slab model of the tetragonal HfO2 (101) surface (P42/nmc, free-standing, 6 cation layers), indexed on a 3.6 × 3.6 × 5.2 Å cell, bare, doped with 2 N for O and 1 O vacancy per 45 Å² cell, dopants in the outermost cation layer by one-shot HSE06 on r2SCAN+rVV10 orbitals and geometries (remark: the same calculation in r2SCAN+rVV10 missed its lab check; the doped film is only metastable; the doped film is only metastable with the dopants in the middle) → segregation energy (mid-slab reference, negative values favourable) -0.320 eV per N
slab model of the monoclinic ZrO2 (-111) surface (P21/c, free-standing, 6 cation layers), bare, doped with 2 N for O and 1 O vacancy per 44 Å² cell, dopants in the outermost cation layer by r2SCAN on r2SCAN+rVV10 geometries (remark: the same calculation in r2SCAN+rVV10 missed its lab check) → segregation energy (mid-slab reference, negative values favourable) -0.512 eV per N
freestanding (001)-oriented Hf0.5Zr0.5O2 thin film 6 cation layers thick, cut from the ferroelectric orthorhombic Pca2_1 phase, polar axis c, Hf and Zr in alternate planes, 1×2 cell, with 2 × (OH⁻ added on the positive face and H⁺ added on the negative face), doped with 2 N for O and 1 O vacancy per 53 Å² cell, dopants in the outermost cation layer at the polarization's positive face by one-shot HSE06 on r2SCAN+rVV10 orbitals and geometries (remark: the same calculation in r2SCAN+rVV10 missed its lab check; includes a lasting rearrangement of the host; includes the doped film's leaving its phase with the dopants in the middle) → segregation energy (mid-slab reference, negative values favourable) -0.316 eV per N